Q: What does HISS give for oxygen vacancy with incorporated hydrogen near the interface of amorphous SiO2 on amorphous InGaZnO4, model 2 (2.3 Å into the amorphous InGaZnO4 from interface 1) (remark: one site in one model; shallow levels aren't counted; the passivant doesn't stay bonded at the defect; a nearby site is lower; a lower state of another sort isn't counted; includes a wider rearrangement of the stack)?
A: The only stable charge state within the gap of amorphous InGaZnO4 is 3 e.

Task: estimate the HSE result for near-interfacial V_O defect with one F atom added, a-Al2O3 on a-InGaZnO4 (0.4 Å into the amorphous Al2O3 from interface 2) (remark: one site in one model; shallow levels aren't counted).
Answer: only stable charge state within the gap of amorphous InGaZnO4 1 e